Simulation summary

| crystal | space group | functional | total (electronic + ionic) dielectric constant |
|---|---|---|---|
| Mn$_{2}$Sr$_{2}$O$_{4}$Se | Pnma, No. 62 | r2SCAN and HSE06 | 12.4 |
| Re$_{2}$PbO$_{8}$ | P31m, No. 157 | r2SCAN | 13.3 |